Calculated properties

crystal & space group & functional & harmonic mean of the directional hole effective masses [m_e] & largest on-site spin moment [μB] & median photon energy of the optical transitions [eV] \\
\hline
Cd3MnS3Se & Amm2 & DFT-r2SCAN & 0.378 & 4.430 & 5.883 \\